{"compound": "CaCo3(P2O7)2", "space_group": "P2_1/c", "method": "r2SCAN+U", "electron density-of-states effective mass [mₑ]": 26, "electron effective density of states (Nc) at room temperature [cm⁻³]": 3.2e+21, "energy offset of the next same-spin conduction band [eV]": 0.08, "hole effective mass [mₑ]": 19, "density of states effective mass of holes [mₑ]": 9.9, "N_v at room temperature [cm⁻³]": 7.8e+20}
{"compound": "La2(HPO3)3", "space_group": "Pnma", "method": "r2SCAN", "electron density-of-states effective mass [mₑ]": 38, "electron effective density of states (Nc) at room temperature [cm⁻³]": 6e+21, "energy separation between the two lowest conduction bands [eV]": 0.00, "hole effective mass [mₑ]": 5.1, "density of states effective mass of holes [mₑ]": 7.9, "N_v at room temperature [cm⁻³]": 5.5e+20}
{"compound": "C12H12N2O2", "space_group": "C2/c", "method": "r2SCAN+rVV10", "electron density-of-states effective mass [mₑ]": 11, "electron effective density of states (Nc) at room temperature [cm⁻³]": 9e+20, "energy separation between the two lowest conduction bands [eV]": 0.00, "hole effective mass [mₑ]": 8.7, "density of states effective mass of holes [mₑ]": 12, "N_v at room temperature [cm⁻³]": 1e+21}
{"compound": "Zr4O5N2", "space_group": "P1", "method": "r2SCAN", "electron density-of-states effective mass [mₑ]": 0.98, "electron effective density of states (Nc) at room temperature [cm⁻³]": 2.4e+19, "energy separation between the two lowest conduction bands [eV]": 0.22, "hole effective mass [mₑ]": 2.0, "density of states effective mass of holes [mₑ]": 2.1, "N_v at room temperature [cm⁻³]": 7.7e+19}
{"compound": "Na3US4", "space_group": "Cmmm", "method": "r2SCAN", "electron density-of-states effective mass [mₑ]": 9.5, "electron effective density of states (Nc) at room temperature [cm⁻³]": 7.3e+20, "energy offset of the next same-spin conduction band [eV]": 0.00, "density of states effective mass of holes [mₑ]": 31, "N_v at room temperature [cm⁻³]": 4.3e+21, "energy offset ΔE to the next same-spin valence band [eV]": 0.27}
{"compound": "RhSeCl", "space_group": "P3m1", "method": "r2SCAN+rVV10", "electron density-of-states effective mass [mₑ]": 4.2, "electron effective density of states (Nc) at room temperature [cm⁻³]": 2.2e+20, "energy separation between the two lowest conduction bands [eV]": 0.18, "hole effective mass [mₑ]": 1.6, "density of states effective mass of holes [mₑ]": 6.4, "N_v at room temperature [cm⁻³]": 4e+20}
{"compound": "RbLiCoCl4", "space_group": "P21/m", "method": "r2SCAN+U+rVV10", "electron density-of-states effective mass [mₑ]": 17, "electron effective density of states (Nc) at room temperature [cm⁻³]": 1.8e+21, "energy offset of the next same-spin conduction band [eV]": 0.12, "hole effective mass [mₑ]": 3.7, "density of states effective mass of holes [mₑ]": 7.0, "N_v at room temperature [cm⁻³]": 4.7e+20}
{"compound": "NaCa2MnBr8", "space_group": "P2/m", "method": "r2SCAN+U+rVV10", "electron density-of-states effective mass [mₑ]": 13, "electron effective density of states (Nc) at room temperature [cm⁻³]": 1.1e+21, "energy offset of the next same-spin conduction band [eV]": 2.84, "hole effective mass [mₑ]": 2.7, "density of states effective mass of holes [mₑ]": 3.3, "N_v at room temperature [cm⁻³]": 1.5e+20}
{"compound": "NiPd(NH3)4(C2O4)2·4H2O", "space_group": "I222", "method": "r2SCAN+U+rVV10", "electron density-of-states effective mass [mₑ]": 14, "electron effective density of states (Nc) at room temperature [cm⁻³]": 1.4e+21, "energy offset of the next same-spin conduction band [eV]": 0.01, "exchange splitting between the conduction band minima of the two spin channels [eV]": 0.00, "hole effective mass [mₑ]": 12, "density of states effective mass of holes [mₑ]": 9.8}
{"compound": "Ag2HgSnF8", "space_group": "P2/m", "method": "r2SCAN", "electron density-of-states effective mass [mₑ]": 0.56, "electron effective density of states (Nc) at room temperature [cm⁻³]": 1.1e+19, "energy separation between the two lowest conduction bands [eV]": 2.65, "hole effective mass [mₑ]": 6.6, "density of states effective mass of holes [mₑ]": 12, "N_v at room temperature [cm⁻³]": 9.9e+20}
{"compound": "PdSCl2", "space_group": "P-1", "method": "r2SCAN+rVV10", "electron density-of-states effective mass [mₑ]": 6.1, "electron effective density of states (Nc) at room temperature [cm⁻³]": 3.8e+20, "energy separation between the two lowest conduction bands [eV]": 0.01, "hole effective mass [mₑ]": 3.4, "density of states effective mass of holes [mₑ]": 10, "N_v at room temperature [cm⁻³]": 8e+20}
{"compound": "Rb3Li2RhF9", "space_group": "P-3m1", "method": "r2SCAN", "electron density-of-states effective mass [mₑ]": 7.3, "electron effective density of states (Nc) at room temperature [cm⁻³]": 4.9e+20, "energy offset of the next same-spin conduction band [eV]": 2.47, "exchange splitting between the conduction band minima of the two spin channels [eV]": 2.30, "hole effective mass [mₑ]": 29, "density of states effective mass of holes [mₑ]": 16}